La3SnO2 (lanthanum tin oxide) (space group I4/mmm, no. 139) by r2SCAN -> volumetric mass density 6.61 g/cc, E_compound − E_competing phases 16 meV atom⁻¹, E_coh 5.86 eV atom⁻¹, density of states at the Fermi energy 0.35 per eV per atom